First-principles data

Crystal & System & Functional & Remark & Result \\
\hline
a-InGaZnO4 model prepared by cooling at 270 K/ps & Ga atom (with a share of the trapped electrons; neighbours O at 1.86, 1.87 and 1.95 Å; nearest metal Zn at 2.64 Å; 1.52 Å from the defect) at an O vacancy (charge 0; the missing O was bonded to 1 In, 2 Ga and 1 Zn; nearest metals Ga at 1.5 Å, Zn at 1.7 Å, Ga at 2.4 Å, In at 2.5 Å and In at 3.5 Å) & LAK on r²SCAN geometries & such values missed their lab check; a learned potential made the glass & C_Q(⁷¹Ga) 17.8 MHz; electric-field-gradient (EFG) asymmetry η 0.17 \\
a-SiO2 with an OH site density of 4.1 sites/nm² & reaction Mo(CO)6 → Mo(CO)5* + CO at a full inhibitor layer of bis(dimethylamino)dimethylsilane (bound by SiMe2(NMe2)2 + H* → SiC4H12N* + C2H7N; 2.1 per nm²), less one molecule per cell,, 1.45 nm² cell, gas at 10 Pa & transition-state theory on HSE06-D3(BJ)//r²SCAN+rVV10 & not checked against measurements; one patch of a glass that a learned potential made; the reference layer relaxed to a lower form; the slab has a lower form; with estimated vibrations & log10(net TOF / s⁻¹) at 150 °C, without competing reactions -9.7; log10(net TOF / s⁻¹) at 250 °C, without competing reactions -7.8; log10(net TOF / s⁻¹) at 350 °C, without competing reactions -6.5 \\
amorphous HfO2 with 6.7 OH per nm² & reaction O-H* + Ru(EtCp)2 → O-Ru(EtCp)* + EtCpH (Ru(EtCp)2 = bis(ethylcyclopentadienyl)ruthenium) at a full inhibitor layer of acetylacetone (enol) (bound by Hacac + OH* → C5H7O2* + H2O; 3.3 per nm²), 1.19 nm² cell & rev-vdW-DF2//r²SCAN+rVV10 & not checked against measurements; a surface atom is drawn up, over an unknown barrier; one patch of a glass that a learned potential made & ΔE, separated reactants → adsorbed products 3.01 eV; net reaction energy with reactants and products at infinite separation 3.79 eV \\
Si(110) with a monolayer of H (one on each outermost Si atom) & etch step (*Si)(*SiH)2Si(OH) + H2O(g) + NH3(g) → (*Si)(*SiH)Si(OH)2 + *SiH2 + NH3(g) (H2O breaking the Si-Si chain bond, with NH3 as the proton's relay), 1.25 nm² cell & HSE06-D3(BJ)//r²SCAN+rVV10 & its k-points omit Γ, so the gap may be too wide & theoretical band gap of the thin slab before the reaction step, including surface states 2.51 eV; highest occupied orbital energy of the initial slab on the absolute vacuum scale -5.63 eV; vacuum-referenced lowest unoccupied eigenvalue of the slab prior to the step -3.12 eV; theoretical electronic gap of the thin slab model at the TS geometry, counting surface states 2.33 eV; theoretical HOMO–LUMO gap of the thin slab after the step (including surface states, any gaseous product removed) 2.50 eV; highest occupied energy level of the slab relative to vacuum after the reaction step and removal of any gaseous product -5.33 eV \\
5-atom Co cluster on the TiN(111) surface terminated with a monolayer of NH substituting for the next N layer & lowest form found, unreacted with the surface & RPBE & the same calculation in r2SCAN+rVV10 missed its lab check; rests on an intact structure that is metastable against reacting with the surface; an idealized termination & binding energy per atom relative to isolated adatoms (positive = bound) 0.19 eV; energy to remove one atom from the cluster as an isolated adatom -0.80 eV; excess energy per atom relative to the bulk metal 1.77 eV; average binding energy per atom of the supported cluster, free-atom reference (positive = bound) 2.58 eV \\